Computed values

At the HSE06 on r2SCAN geometries level, a Zn atom (bonded to 3 O; to 4 O without the defect; 3.88 Å from the defect) at an O vacancy holding one H (charge -1; as H on metal; the missing O was bonded to 4 Zn; nearest metals Zn at 1.9 Å, Zn at 1.9 Å, Zn at 2.0 Å, Zn at 2.5 Å and In at 3.0 Å) in a-InZnO (In:Zn = 1:5) (remark: such values missed their lab check; a learned potential made the glass; it may ionize in a larger cell; metals trap two of the electrons, and in HSE06 such forms are almost never as stable as charge +1) shows a quadrupole coupling C_Q of ⁶⁷Zn of -48.7 MHz.
According to r2SCAN with semicore states, a Zn atom (bonded to 5 O at 1.99 to 2.15 Å) in a-InZnO (In:Zn = 1:2) (melt-quench model no. 5, without defects) (remark: such values missed their lab check; a learned potential made the glass) has a quadrupole coupling C_Q of ⁶⁷Zn of -5.9 MHz.